Relaxed structures from a DFT study of the reaction O-InEt2* + H2O → O-InEt(OH)* + C2H6 (co-reactant's ligand exchange; following O-H* + InEt3 → O-InEt2* + C2H6; the grafted In is bonded to one O and one OH of the surface) on hydroxylated rutile SnO2(110), with 4.7 terminal OH and 4.7 bridging OH per nm²

They can include metastable forms and reference structures, such as a clean host or a free molecule. Learned potentials proposed many of the starting structures, and made any amorphous part.

A slab (C2H29InO109Sn48), relaxed in r2SCAN+rVV10 with the first 90 atoms held:
189
Lattice="11.7086 0 0 4.0184 10.9974 0 0 0 32.5" pbc="T T F"
H 0.828 0.143 6.003
H 3.453 1.976 6.006
H 6.062 3.806 6
H 8.692 5.643 6.003
H 11.317 7.475 6.007
H 13.927 9.304 6.001
O 2.922 1.295 6.444
O 5.537 3.125 6.444
O 8.164 4.962 6.444
O 10.786 6.794 6.445
O 13.402 8.622 6.445
O 4.319 10.459 6.444
H 6.565 1.755 6.693
H 9.187 3.588 6.692
H 11.807 5.422 6.694
H 2.718 7.256 6.695
H 5.341 9.089 6.694
H 7.963 10.921 6.693
O 7.095 1.01 7.107
O 9.716 2.843 7.107
O 12.337 4.676 7.109
O 3.249 6.51 7.108
O 5.871 8.343 7.108
O 8.492 10.176 7.108
O 9.669 0.12 8.24
O 12.29 1.953 8.241
O 3.202 3.786 8.242
O 5.824 5.618 8.24
O 8.445 7.452 8.241
O 11.066 9.284 8.242
Sn 2.659 1.777 8.392
Sn 5.279 3.61 8.392
Sn 7.901 5.443 8.391
Sn 10.522 7.275 8.392
Sn 13.143 9.109 8.392
Sn 4.056 10.942 8.392
Sn 8.5 1.793 8.464
Sn 11.122 3.626 8.466
Sn 2.034 5.459 8.466
Sn 4.655 7.292 8.465
Sn 7.277 9.125 8.466
Sn 9.898 10.958 8.466
O 4.719 1.633 8.638
O 7.339 3.466 8.635
O 9.961 5.299 8.638
O 12.582 7.132 8.638
O 3.494 8.965 8.635
O 6.116 10.798 8.637
O 7.262 0.776 9.745
O 9.883 2.609 9.745
O 12.504 4.442 9.746
O 3.417 6.274 9.746
O 6.038 8.107 9.745
O 8.659 9.94 9.746
O 11.658 0.071 10.449
O 5.192 3.738 10.449
O 7.813 5.57 10.449
O 2.571 1.904 10.45
O 10.434 7.403 10.45
O 13.056 9.236 10.45
Sn 1.314 0.911 11.747
O 5.114 1.058 11.712
Sn 3.936 2.744 11.747
O 7.735 2.891 11.712
Sn 6.556 4.577 11.747
O 10.356 4.724 11.713
Sn 9.178 6.41 11.747
O 12.977 6.557 11.713
Sn 11.799 8.243 11.747
O 3.89 8.39 11.713
Sn 14.42 10.076 11.748
O 6.511 10.223 11.714
Sn 7.173 0.904 11.802
Sn 9.794 2.737 11.802
Sn 12.415 4.57 11.802
Sn 3.328 6.403 11.802
Sn 5.949 8.236 11.802
Sn 8.57 10.069 11.802
O 9.226 0.759 11.857
O 11.847 2.592 11.857
O 2.76 4.425 11.858
O 5.381 6.258 11.858
O 8.002 8.091 11.858
O 10.623 9.924 11.857
O 2.657 1.782 13.054
O 5.278 3.615 13.054
O 7.899 5.448 13.054
O 10.52 7.28 13.054
O 13.141 9.114 13.054
O 4.054 10.947 13.054
O 9.74 2.796 13.848
O 12.369 4.637 13.844
O 3.279 6.471 13.846
O 5.905 8.3 13.845
O 8.532 10.136 13.849
O 7.133 0.968 13.855
O 12.266 1.996 15.049
O 3.179 3.829 15.05
Sn 11.699 0.018 15.1
O 9.643 0.162 15.067
Sn 2.613 1.848 15.093
Sn 5.231 3.679 15.107
Sn 11.084 3.675 15.144
Sn 7.85 5.515 15.101
O 5.795 5.66 15.059
Sn 4.622 7.344 15.149
Sn 10.474 7.345 15.1
O 8.418 7.498 15.056
Sn 7.247 9.181 15.145
Sn 13.095 9.179 15.1
O 11.04 9.325 15.054
Sn 5.855 0.012 15.159
O 4.672 1.694 15.184
Sn 8.46 1.84 15.178
O 7.286 3.53 15.184
O 9.907 5.363 15.179
Sn 13.71 5.508 15.154
O 12.531 7.193 15.181
O 3.446 9.029 15.182
O 6.068 10.859 15.169
O 9.826 2.7 16.445
O 12.443 4.52 16.443
O 3.363 6.362 16.448
O 5.984 8.201 16.444
O 7.179 0.862 16.486
O 8.593 10.048 16.459
O 2.56 1.935 17.138
O 11.661 0.111 17.156
O 5.15 3.761 17.171
O 7.763 5.627 17.158
O 10.389 7.459 17.154
O 13.02 9.282 17.153
O 7.675 2.941 18.267
O 10.308 4.78 18.27
O 12.928 6.614 18.282
O 3.856 8.446 18.293
O 6.491 10.281 18.332
Sn 1.3 0.973 18.439
Sn 6.525 4.605 18.445
Sn 9.149 6.44 18.429
Sn 11.772 8.277 18.435
Sn 14.402 10.117 18.419
O 5.077 1.098 18.522
Sn 3.877 2.788 18.455
Sn 9.741 2.803 18.502
Sn 12.364 4.633 18.502
Sn 3.286 6.464 18.506
Sn 5.911 8.296 18.493
Sn 8.541 10.116 18.509
O 9.245 0.791 18.559
Sn 7.16 0.95 18.578
O 11.809 2.628 18.629
O 2.715 4.478 18.604
O 5.369 6.299 18.629
O 7.984 8.113 18.64
O 10.592 9.932 18.629
O 2.625 1.814 19.764
O 5.196 3.706 19.776
O 7.936 5.388 19.801
O 10.548 7.228 19.796
O 13.183 9.076 19.785
O 4.097 10.899 19.801
H 8.468 4.632 20.199
H 11.074 6.484 20.209
H 13.709 8.338 20.204
H 4.616 10.151 20.202
O 7.375 1.177 20.535
O 9.462 3.23 20.456
O 12.11 5.079 20.465
O 3.042 6.922 20.464
O 5.705 8.733 20.475
H 5.321 3.163 20.61
O 8.242 10.188 20.584
H 8.851 2.545 20.792
H 7.656 9.431 20.772
H 11.557 4.401 20.878
H 2.484 6.249 20.88
H 5.17 8.046 20.898
H 6.53 1.307 21.001
In 3.297 0.88 21.526
O 5.004 2.032 21.741
H 11.93 1.76 21.761
H 5.186 2.316 22.641
H 5.271 10.647 22.73
C 0.651 1.747 22.764
C 1.683 0.632 22.929
H 1.078 2.733 22.955
H 11.532 1.608 23.466
H 2.101 0.609 23.937
